DFT results

Crystal, Space group, Functional, Phonon energy at which the cumulative resistivity at 77 K reaches 50% of its total [meV]
ZrPtCu4, F-43m, r²SCAN, 13
C40 NbSi₂, -, r²SCAN, 23
Hf₂Zr₂C₃, C2/m, r²SCAN, 18
TaW, Imma, r²SCAN, 18
YPdCuSi₂, I4̄m2, r²SCAN, 15
shandite-type Ni3Sn2S2, R-3m, r²SCAN, 12
Mg₂PtAg, Fm3̄m, PBEsol + spin-orbit coupling, 8.3
NaCl-type TmBi, -, r²SCAN, 14
Sm2Pd2In, P4/mbm, r²SCAN, 9.3
Sc₆Ru₅Si, Cmmm, r²SCAN, 14
D022 NbPd₃, I4/mmm, r²SCAN, 17
ScGe₂, I4₁/amd, r²SCAN, 15
CaZnSi, P6₃/mmc, r²SCAN, 20
ZrNiAl-type ErPdAl, -, r²SCAN, 10
LiRuSn₄, I4/mcm, r²SCAN, 12
Mg₄Rh₇P₆, Im3̄m, r²SCAN, 16
Sc₃AlO, Cmcm, r²SCAN, 20
L21 YAu₂In, -, r²SCAN, 4.6
Nb5Pd4P4, I4/m, r²SCAN, 14
ZnAl, R3̄m, r²SCAN, 12
Y8Rh5C12, C2/m, GGA-PBEsol, 6.2
HfTi₂O, Cmmm, r²SCAN, 18
Y₃Co₃Si₇, Amm2, r²SCAN, 8.8
BaPd₄B, Pnma, r²SCAN, 9.7
epsilon-ZrH2, I4/mmm, r²SCAN, 13
NaCl-type LaS, -, r²SCAN, 12
Ca₂IrPdZn, Imm2, PBEsol + spin-orbit coupling, 11
IrB, Cmcm, r²SCAN, 10
ordered TiGe₀.₂₅Si₁.₇₅, I2₁2₁2₁, r²SCAN, 25
LaZnGa₆, P4/mmm, r²SCAN, 8.0
Hf₅Te₄, I4/m, GGA-PBEsol, 10
ordered W₀.₇₅Mo₀.₂₅, I4/mmm, PBEsol + spin-orbit coupling, 20